{"compound": "a-InGaZnO₄ obtained at a quenching rate of 270 K ps⁻¹", "system": "O atom (bonded to 2 In and 1 Ga; 3.37 Å from the defect) at interstitial H (charge +1; as a hydroxyl; nearest metals Ga at 2.4 Å, Ga at 2.6 Å, In at 2.7 Å, In at 2.8 Å and Ga at 2.9 Å)", "method": "r2SCAN", "remark": "not checked against measurements; a learned potential made the glass; without the cell's charged background, about 0.2 eV higher per unit of positive charge; with the core hole its sign may differ", "O 1s XPS binding energy shift (initial-state approximation) referenced to the mean of all O sites in the defect-free film [eV]": -0.22, "initial-state O 1s core-level binding energy shift relative to the same atom in the defect-free structure [eV]": 0.09}
{"compound": "Al_Zr–V_O pair at the 180° (100) DW in polar o-phase ZrO₂ (Pca2_1)", "system": "wall without tetragonal-mode reversal or polar-layer shift, moving with O kept inside its metal tetrahedron, one q = +1 complex per 51 Å² of wall, located at (0, 0, 0) and (0.25, -0.25, 0.25) in the non-polar parent cell, 3-fold O site", "method": "HSE06 on r2SCAN+rVV10 geometries", "remark": "not checked against measurements; the defect partly reverses its neighbours; the wall slides freely from some places; the fixed cell favours places midway through a step; depends on the cell's width; only estimated from the clean wall's barrier; uncorrected for its images' field, which can attract the wall", "overall migration barrier of the domain wall past the defect in the easier direction [eV]": 0.359, "overall migration barrier of the domain wall past the defect in the harder direction [eV]": 0.482}
{"compound": "gas-phase reaction InCp3 + H2O → InCp2(OH) + CpH", "method": "ωB97M-V//PBE0-D3(BJ)", "remark": "not checked against measurements; the saddle lies below the separated products; the barrier from the reactants' complex may be much higher", "single-step enthalpy of the transition state relative to separated reactants at 298 K [kJ mol⁻¹]": 15.2, "one-step Gibbs free energy barrier at 298 K and 1 bar relative to the separated reactants [kJ mol⁻¹]": 69, "one-step Gibbs free energy barrier at 500 K and 1 bar relative to the separated reactants [kJ mol⁻¹]": 106, "one-step Gibbs free energy barrier at 700 K and 1 bar relative to the separated reactants [kJ mol⁻¹]": 142}
{"compound": "amorphous Si₃N₄ with 4.3 NH₂ and 4.3 NH per 100 Å² of surface", "system": "reaction N-H* + AlEt3 → N-AlEt2* + C2H6 (AlEt3 = triethylaluminium), surface cell area 1.16 nm², p = 10 Pa", "method": "transition-state theory on HSE06-D3(BJ)//r2SCAN+rVV10", "remark": "r2SCAN+rVV10 missed its lab check on sticking probabilities; its edge-sharing tetrahedra may be unusually reactive; one patch of a glass that a learned potential made; the slab has a lower form", "Arrhenius activation energy at 250 °C, relative to the adsorbed state [eV]": 0.95, "base-10 logarithm of the unimolecular rate constant from the adsorbed state in s⁻¹ at 250 °C": 3.2, "log10(k_−1/s⁻¹) for the reverse step at 250 °C": 1.2, "base-10 logarithm of the reactive sticking coefficient, 250 °C": 0.0}
{"compound": "single interstitial Al atom in a-SiBCN:H with 8% H", "system": "average of the lowest-energy sites of the cells", "method": "r2SCAN+rVV10 on r2SCAN geometries", "remark": "not checked against measurements; the glass is a bond-switching model; the guest binds to a flaw of the glass in some cells; a charge between them is left out, as it didn't stay on the guest; inside a band", "(3+/1+) thermodynamic transition level above the valence band edge [eV]": -0.04}
{"compound": "the reaction RhH(CO)4* → RhH(CO)3* + CO* on Rh(111)", "method": "harmonic transition-state theory on r2SCAN+rVV10//rev-vdW-DF2", "remark": "the same calculation in rev-vdW-DF2 missed its lab check on barriers; a bond is so stretched that an adsorbate may be little more than its pieces; the barrier may be far too high, as the path may not begin at the reactant's lowest pose; it probably has a faster way to split; the slab's lower magnetic state isn't used", "log10(kf/s⁻¹) at 200 °C": 9.3, "log10(kf/s⁻¹) at 300 °C": 9.9, "log10(kf/s⁻¹) at 400 °C": 10.2}
{"compound": "gaseous (cyclopentadienyl)indium (InCp)", "system": "C atom (bonded to H, 2 C and In; one of 5 alike), isolated, in vacuum", "method": "r2SCAN on r2SCAN+rVV10 geometries", "Bader charge on C in the ground state [e]": -0.21, "QTAIM charge of C in the presence of the core hole, including the hole's charge [e]": -1.29}
{"compound": "α-cristobalite SiO₂(101) surface with 4.9 single silanol groups per nm²", "system": "C atom (in C9H17N2Zr; bonded to H, 2 C and Zr; one of 5 alike) of the adsorbed product of the step O-H* + ZrCp(NMe2)3 → O-Zr(C5H5)(NMe2)2* + HNMe2, θ = 0.61 nm⁻²", "method": "HSE06 ΔSCF on r2SCAN+rVV10 geometries", "remark": "its lab check passed, but had no case like this; the product may have lower forms", "EB(C 1s) (adsorbate-free surface E_vac = 0, calibrated to one experimental line) [eV]": 290.34}
{"compound": "an adlayer of SiCl on Si-terminated C54-TiSi2(111)", "system": "1.36 nm² cell", "method": "rev-vdW-DF2", "remark": "the surface itself rearranges", "Φ at 2.9 adsorbates per nm² [eV]": 5.34, "q_Bader per adsorbate (average, 2.9 nm⁻²) [e]": -0.25, "Φ at 4.4 adsorbates per nm² [eV]": 5.41, "q_Bader per adsorbate (average, 4.4 nm⁻²) [e]": -0.25, "Φ at 8.8 adsorbates per nm² [eV]": 5.62, "q_Bader per adsorbate (average, 8.8 nm⁻²) [e]": -0.16}
{"compound": "gas-phase dissociation SiH(NHtBu)2 → Si(NHtBu)2 + H", "method": "ωB97M-V//ωB97X-D3(BJ)", "remark": "not checked against measurements", "bond dissociation energy at 0 K [eV]": 1.59}
{"compound": "Ta₄N₃", "space_group": "I4/mmm", "system": "vacancy-mediated copper diffusion, alloy with ordered site occupancy, diffusing atom at a Ta lattice site, forming a pair with a missing Ta atom", "method": "optB86b-vdW on r2SCAN geometries", "remark": "not checked against measurements; activation energies built on it missed their lab check", "barrier to migration parallel to the (001) plane [eV]": 4.11, "upper bound on the migration barrier for three-dimensional diffusion [eV]": 4.72, "energy of the highest solute–vacancy exchange transition state above the lowest-energy solute–vacancy pair [eV]": 1.15}
{"compound": "process CH₂Cl₂(g) + e⁻ → CH₂Cl(g) + Cl⁺(g) + 2e⁻", "method": "CCSD(T)//ωB97X-D3(BJ)", "thermodynamic energy threshold E_thr at 0 K [eV]": 16.21}